Calculated properties

Q: What does harmonic transition-state theory on optB88-vdW//rev-vdW-DF2 give for the reaction Ir(EtCp)(chd)* → Ir(cyclo[CH2CHCHCHCHCH])(EtCp)* + H* on Ir(111) (chd: 1,3-cyclohexadiene) (remark: the same calculation in rev-vdW-DF2 missed its lab check on barriers; an adsorbate's ring lies on the surface, and has nearly left its metal)?
A: The log10 of the backward rate constant in s⁻¹ (300 °C, per site at unit coverages) is -12.5.